wurtz-stannite Cu2MgSiSe4, Ge atom occupying a Si lattice site, 1 in 4
functional: PBEsol
substitution energy: 0.46 eV

InCu3BaS4 (space group Ama2), Cd atom occupying an In lattice site, 1 in 4
functional: r2SCAN+SOC
remark: doubtful: it includes the strain energy of another functional's geometry
substitution energy: 0.43 eV

Al3CuAg2W2 (space group P4mm), Ti atom occupying a W lattice site (next to 4 Ag, 4 Al and 4 Cu), 1 in 8
functional: PET-OMat-S (machine-learned potential)
substitution energy: -1.56 eV

chalcopyrite CdSiAs2, Ge atom occupying an As lattice site, 1 in 16
functional: r2SCAN
substitution energy: 1.34 eV

HgB4O7 (space group Pmn21), Ga substituting for Hg, 1 in 4
functional: TM
remark: doubtful: it includes the strain energy of another functional's geometry
substitution energy: -0.91 eV

Al2Pd (space group Fm-3m), Ag atom occupying a Pd lattice site, 1 in 8
functional: r2SCAN
substitution energy: 1.81 eV

Cs2NaYbCl6 (space group Fm-3m), Sr substituting for Na, 1 in 4
functional: HSE06
substitution energy: -5.37 eV

FeTa2B2 (space group P4/mbm), C atom occupying a B lattice site, 1 in 12
functional: r2SCAN
substitution energy: 1.07 eV

SiO2 (space group P1), Cd atom occupying a Si lattice site (site 2 of 4), 1 in 8
functional: PBEsol
substitution energy: 10.23 eV

AlTa2C MAX phase, As atom occupying an Al lattice site, 1 in 8
functional: SevenNet-l3i5 (machine-learned potential)
substitution energy: 0.15 eV

BiAg5Mg4 (space group P4/mmm), Sb atom occupying a Bi lattice site, 1 in 4
functional: LDA
remark: doubtful: it includes the strain energy of another functional's geometry
substitution energy: 0.07 eV

Au3RbSi (space group R3), Ge atom occupying a Si lattice site, 1 in 7
functional: MS0
remark: doubtful: it includes the strain energy of another functional's geometry
substitution energy: -0.18 eV

Ni7PtGe5Si3 (space group Pm), Mn atom occupying a Ni lattice site (site 2 of 7), 1 in 14
functional: r2SCAN
substitution energy: 0.63 eV

Ti2WHfC4 (space group R-3m), N atom occupying a C lattice site (next to 3 Hf and 3 Ti), 1 in 16
functional: r2SCAN-L
remark: doubtful: it includes the strain energy of another functional's geometry
substitution energy: -1.98 eV

SnCsSb (space group P3m1), Bi atom occupying a Sb lattice site, 1 in 9
functional: LDA
remark: doubtful: it includes the strain energy of another functional's geometry
substitution energy: 0.12 eV

Al8Fe4Hf (space group I4/mmm), Ga atom occupying an Al lattice site (12-fold site), 1 in 32
functional: PBEsol
substitution energy: 0.18 eV

Ca3SiO (space group Imma), Se atom occupying a Si lattice site, 1 in 6
functional: PET-MAD-S 1.6 (machine-learned potential)
substitution energy: -1.47 eV

VMgO3 (space group Cmcm), Ti atom occupying a vanadium lattice site, 1 in 6
functional: HSE06
remark: doubtful: it includes the strain energy of another functional's geometry
substitution energy: -1.40 eV

GaLiK2As2 (space group Cmce), Zn atom occupying a Ga lattice site, 1 in 4
functional: vdW-DF2
remark: doubtful: it includes the strain energy of another functional's geometry
substitution energy: 0.39 eV

Al2MgSe4 (space group I-42m), Sb atom occupying a Se lattice site, 1 in 20
functional: MACE-MPA-0 (machine-learned potential)
substitution energy: 2.36 eV

RbPS3 (space group Immm), Sn atom occupying a P lattice site, 1 in 8
functional: LDA
remark: doubtful: it includes the strain energy of another functional's geometry
substitution energy: 1.40 eV

Au5InSn6 (space group P-3m1), Sb substituting for Sn (site 3 of 3), 1 in 18
functional: PBEsol
substitution energy: 0.26 eV

Mo2NbHf3N6 (space group R3), W atom occupying a Hf lattice site (site 3 of 3), 1 in 12
functional: r2SCAN
remark: doubtful
substitution energy: 2.50 eV

orthorhombic TaLaO4, Bi atom occupying a Ta lattice site, 1 in 4
functional: vdW-DF2
remark: doubtful: it includes the strain energy of another functional's geometry
substitution energy: 8.91 eV